reaction Ru(Me-amd)2(CO)2* → Ru(Me-amd)(CO)2* + Me-amd* on Ru(0001) precovered with 5.0 O per nm², 1.59 nm² cell, Me-amd: N,N'-dimethylacetamidinate
functional: harmonic transition-state theory on rev-vdW-DF2
remark: this method missed its lab check on clean surfaces' barriers; may be too fast, as any rise to the separated fragments isn't counted
decadic logarithm of the forward rate coefficient in s⁻¹ at 200 °C: 8.4
decadic logarithm of the forward rate coefficient in s⁻¹ at 300 °C: 9.3
decadic logarithm of the forward rate coefficient in s⁻¹ at 400 °C: 9.9
log10 of the unblocked reaction probability per gas-surface encounter at 300 °C (no blocking by the layer): 0.0

reaction Al(N(CH3)2)2(iPr-amd)* → Al(N(CH3)2)(iPr-amd)* + N(CH3)2* on Al-terminated NiAl(100), iPr-amd: N,N'-diisopropylacetamidinate
functional: harmonic transition-state theory on r2SCAN+rVV10//rev-vdW-DF2
remark: the same calculation in rev-vdW-DF2 missed its lab check on barriers
decadic logarithm of the forward rate coefficient in s⁻¹ at 200 °C: 7.4
decadic logarithm of the forward rate coefficient in s⁻¹ at 300 °C: 8.7
decadic logarithm of the forward rate coefficient in s⁻¹ at 400 °C: 9.6
log10 kb (s⁻¹ per site, unit coverages) at 300 °C: 2.6
log10 γ at 300 °C, γ = reaction probability per gas-surface collision: 0.0